Task: estimate the HSEsol result for a (010)-oriented surface of intermetallic VPd<sub>11</sub> (space group Cmmm) (11.6 Å thick layer).
Answer: density of states within about 0.2 eV of the Fermi energy 0.746 states/eV per atom

Task: estimate the GAM result for intermetallic Ni<sub>5</sub>Cu (space group P-6m2).
Answer: density of states within about 0.2 eV of the Fermi energy 1.730 states/eV per atom, spin polarization P close to the Fermi level -82.39 % and maximum spin magnetic moment on a single atom 0.698 μB